We ran DFT (r2SCAN) on Sr2AgAu (P21/m) and found that its permittivity at 633 nm (ε1) is -4.9 and its permittivity at 633 nm (ε2) is 9.9.

When strontium digermanide (SrGe2) (R-3m) is calculated with DFT (r2SCAN), the permittivity at 633 nm (ε1) is 19 and the permittivity at 633 nm (ε2) is 12.

When CaAg4Zn2Al (R-3m) is calculated with DFT (r2SCAN), the permittivity at 633 nm (ε1) is -13 and the permittivity at 633 nm (ε2) is 14.

When Ba3Zn2Sn3 (Cmcm) is calculated with DFT (r2SCAN), the permittivity at 633 nm (ε1) is 3.4 and the permittivity at 633 nm (ε2) is 17.

We ran DFT (r2SCAN) on ScAuGe (P-62m) and found that its permittivity at 633 nm (ε1) is 10 and its permittivity at 633 nm (ε2) is 20.

When ScPd7Sb2 (I4/mmm) is calculated with DFT (r2SCAN), the permittivity at 633 nm (ε1) is -2.4 and the permittivity at 633 nm (ε2) is 29.

When Ca3NiAl3Si2 (P-62m) is calculated with DFT (r2SCAN), the permittivity at 633 nm (ε1) is 7.4 and the permittivity at 633 nm (ε2) is 27.

When Ta4Mo3 (I4/mmm) is calculated with DFT (r2SCAN), the permittivity at 633 nm (ε1) is 1.8 and the permittivity at 633 nm (ε2) is 23.

We ran r2SCAN+rVV10 on ZrNbSe4 (C2/m) and found that its permittivity at 633 nm (ε1) is 2.2 and its permittivity at 633 nm (ε2) is 8.3.

We ran DFT (r2SCAN) on YMg7Cu5 (Imm2) and found that its permittivity at 633 nm (ε1) is -12 and its permittivity at 633 nm (ε2) is 9.5.

When SrCa2Ni (Cmcm) is calculated with r2SCAN+rVV10, the permittivity at 633 nm (ε1) is -8.6 and the permittivity at 633 nm (ε2) is 12.

When Zr2Be2Zn (Cmmm) is calculated with DFT (r2SCAN), the permittivity at 633 nm (ε1) is -2.7 and the permittivity at 633 nm (ε2) is 21.